Formula	Case	Theory	Remark	298 K reaction enthalpy [eV]
reaction Ni(Me-amd)2(g) + 8 H2O(g) → Ni(s) + 4 CO2(g) + 4 HCN(g) + 15 H2(g)	Me-amd: N,N'-dimethylacetamidinate	ωB97M-V with measured sublimation enthalpies	this method missed its lab check	8.23